Computed values

CH₃C(O)₂CHC(CH₃)O* → CH₃C(CH)O* + CH₃C(O)O* on Rh(111) by rev-vdW-DF2 (remark: this method missed its lab check) => activation energy from the adsorbed reactant 0.19 eV
dissociation of Ta(NH₃)Cl₂* into Ta(NH₃)Cl* and Cl* on N-terminated ε-TaN(10-11) by r2SCAN+rVV10//rev-vdW-DF2 (remark: the same calculation in rev-vdW-DF2 missed its lab check) => activation energy from the adsorbed reactant 0.28 eV
the reaction Ir(cod)* → Ir(cyclo[CCH2CH2CHCHCH2CH2CH])* + H* on Ir(111), cod: 1,5-cyclooctadiene by r2SCAN+rVV10//rev-vdW-DF2 (remark: the same calculation in rev-vdW-DF2 missed its lab check) => activation energy from the adsorbed reactant 0.57 eV
the reaction Ru(dmbd)(CO)2* → Ru(CO)2* + dmbd* on Ru(0001), dmbd: 2,3-dimethylbutadiene by rev-vdW-DF2 (remark: this method missed its lab check; an earlier saddle may be higher; only an estimate, as no saddle converged) => activation energy from the adsorbed reactant 1.31 eV
the reaction Mo(CH2CHCH2)(CO)* → Mo(CO)* + CH2CHCH2* on Mo(110) by optB88-vdW//rev-vdW-DF2 (remark: the same calculation in rev-vdW-DF2 missed its lab check) => activation energy from the adsorbed reactant 0.61 eV
surface reaction SiHCl₃(ads) → SiCl₃(ads) + H(ads) on Co/Si-terminated CoSi(100) initially covered with 7.7 O adatoms per nm², surface cell area 1.17 nm² by optB88-vdW//rev-vdW-DF2 (remark: the same calculation in rev-vdW-DF2 missed its lab check on clean surfaces' barriers; the surface itself rearranges; the layer rearranges into a lower form than its reference; an adsorbed state may be short-lived; it may split as it lands; the layer has a lower arrangement that the search missed; counts from the reactant's rearranged layer; the barrier may be too low, as DFT didn't follow the whole path) => activation energy from the adsorbed reactant 0.34 eV
loss of one H atom from adsorbed N(CH₃)₃ to the Co(0001) surface, leaving CH₃N(CH₂)CH₃* and H* by RPBE//rev-vdW-DF2 => activation energy from the adsorbed reactant 1.06 eV, apparent activation energy relative to the gas-phase reactant 1.14 eV
the reaction Mo(NH2)I3* → MoI3* + NH2* on Mo/N-terminated β-Mo2N(001) by r2SCAN+rVV10//rev-vdW-DF2 (remark: the same calculation in rev-vdW-DF2 missed its lab check; the program warned about an electronic state; close to its periodic image, so may depend on the cell's size; further bonds break past the saddle) => activation energy from the adsorbed reactant 1.25 eV
AlBrCl₃* → AlCl₃* + Br* on Al/Sc-terminated Al₃Sc(111) by r2SCAN+rVV10//rev-vdW-DF2 (remark: the same calculation in rev-vdW-DF2 missed its lab check) => activation energy from the adsorbed reactant 0.21 eV
reaction Ti(C6H6)2* → Ti(C6H6)* + C6H6* on Si-terminated C54-TiSi2(111) precovered with 17.6 Si per nm², surface cell area 1.82 nm² by RPBE//rev-vdW-DF2 (remark: the layer is metastable; DFT didn't follow the whole path; the reactant is unbound in this method, so this means little) => activation energy from the adsorbed reactant 0.65 eV
H atom transfer from adsorbed CH₂CC to the Si-terminated (112) surface of tetragonal MoSi₂, leaving CHCC* by optB88-vdW//rev-vdW-DF2 (remark: the same calculation in rev-vdW-DF2 missed its lab check) => activation energy from the adsorbed reactant 0.97 eV
the reaction SiH2I2* → SiH2I* + I* on Si-terminated IrSi(011) (axes b < a < c) by r2SCAN+rVV10//rev-vdW-DF2 (remark: the same calculation in rev-vdW-DF2 missed its lab check; it probably has a faster way to split; the saddle is mainly another motion than the bond's breaking; further bonds break past the saddle) => activation energy from the adsorbed reactant 0.26 eV, apparent activation energy relative to the gas-phase reactant -0.59 eV
the reaction CH3CHC* → CH2CHC* + H* on Si-terminated PtSi(011) (axes b < a < c) by r2SCAN+rVV10//rev-vdW-DF2 (remark: the same calculation in rev-vdW-DF2 missed its lab check; the surface itself rearranges) => activation energy from the adsorbed reactant 1.00 eV
dissociation of adsorbed CNH into CN* and H* on Si-terminated Mo₅Si₃(110) by RPBE//rev-vdW-DF2 => activation energy from the adsorbed reactant 0.74 eV
reaction C2* → 2 C* on Ni-terminated δ-Ni2Si(100) (axes b < a < c) by rev-vdW-DF2 (remark: this method missed its lab check; the surface itself rearranges) => activation energy from the adsorbed reactant 2.22 eV
CH₂* → CH* + H* on the Al-terminated θ-CuAl₂(001) surface by rev-vdW-DF2 (remark: this method missed its lab check; the surface itself rearranges) => activation energy from the adsorbed reactant 1.38 eV
reaction Al(acac)* → Al* + acac* on Al/Co-terminated CoAl(110), acac: acetylacetonate by RPBE//rev-vdW-DF2 => activation energy from the adsorbed reactant 2.57 eV
loss of one H atom from adsorbed CH₃CH to the Cu(111) surface, leaving CH₂CH* and H* by rev-vdW-DF2 (remark: this method missed its lab check) => activation energy from the adsorbed reactant 0.82 eV
reaction Ti(CH3CH(CH3)O)* → Ti* + CH3CH(CH3)O* on Al-terminated γ-TiAl(110) by optB88-vdW//rev-vdW-DF2 (remark: the same calculation in rev-vdW-DF2 missed its lab check) => activation energy from the adsorbed reactant 1.05 eV
NH₃* → NH₂* + H* on Co/Si-terminated CoSi₂(110) by r2SCAN+rVV10//rev-vdW-DF2 (remark: the same calculation in rev-vdW-DF2 missed its lab check) => activation energy from the adsorbed reactant 0.92 eV, apparent activation energy relative to the gas-phase reactant -0.21 eV
cyclo[CCHCH(O)CH₂CH₂CH]* → cyclo[CCCH₂CH₂CH(O)CH]* + H* on W(110) by rev-vdW-DF2 (remark: this method missed its lab check) => activation energy from the adsorbed reactant 0.32 eV
dissociation of adsorbed cyclo[C(CH₂CH₃)(SiCl₂)CHCHCHCH] into adsorbed EtCp and SiCl₂ on the Si-terminated (111) surface of NiSi₂ by RPBE//rev-vdW-DF2 => activation energy from the adsorbed reactant 1.45 eV
the reaction CH3C(CH)CH3* → CH3C(C)CH3* + H* on Si-terminated TaSi2(10-12) by r2SCAN+rVV10//rev-vdW-DF2 (remark: the same calculation in rev-vdW-DF2 missed its lab check) => activation energy from the adsorbed reactant 1.05 eV
the reaction C2H2* → 2 CH* on Al-terminated Al3Ti(110) by r2SCAN+rVV10//rev-vdW-DF2 (remark: the same calculation in rev-vdW-DF2 missed its lab check) => activation energy from the adsorbed reactant 0.82 eV, apparent activation energy relative to the gas-phase reactant -1.58 eV
CH₃CH₂CH₃* → CH₃CHCH₃* + H* on N/Ti-terminated TiN(100) by r2SCAN+rVV10//rev-vdW-DF2 (remark: the same calculation in rev-vdW-DF2 missed its lab check) => activation energy from the adsorbed reactant 1.42 eV, apparent activation energy relative to the gas-phase reactant 0.99 eV
C₂H₆_ad → 2 CH₃_ad on Al/Rh-terminated RhAl(110) by optB88-vdW//rev-vdW-DF2 (remark: the same calculation in rev-vdW-DF2 missed its lab check) => activation energy from the adsorbed reactant 2.51 eV, apparent activation energy relative to the gas-phase reactant 2.22 eV
I loss from adsorbed AlI₃ to give AlI₂* and I* on Al/Ni-terminated NiAl(110) with 12.8 atoms/nm² of predeposited Al, surface cell area 0.94 nm² by RPBE//rev-vdW-DF2 => activation energy from the adsorbed reactant 0.21 eV, apparent activation energy relative to the gas-phase reactant -0.71 eV
the reaction SiH2F2* → SiHF2* + H* on Ni/Si-terminated NiSi(010) (axes b < a < c) by rev-vdW-DF2 (remark: this method missed its lab check) => activation energy from the adsorbed reactant 0.15 eV, apparent activation energy relative to the gas-phase reactant -0.67 eV
dissociation step *CNH₂ → *NH₂ + *C on the Al-terminated (100) facet of RuAl by optB88-vdW//rev-vdW-DF2 (remark: the same calculation in rev-vdW-DF2 missed its lab check) => activation energy from the adsorbed reactant 0.60 eV
dissociation of adsorbed CH₃F into CH₃* and F* on Al-terminated Al₃Ta(110) by optB88-vdW//rev-vdW-DF2 (remark: the same calculation in rev-vdW-DF2 missed its lab check) => activation energy from the adsorbed reactant 0.41 eV, apparent activation energy relative to the gas-phase reactant 0.10 eV
the reaction acac* → CH3C(O)CHC(CH2)O* + H* on Si-terminated MnP-type RhSi(011) (axes b < a < c), acac: acetylacetonate by r2SCAN+rVV10//rev-vdW-DF2 (remark: the same calculation in rev-vdW-DF2 missed its lab check) => activation energy from the adsorbed reactant 0.61 eV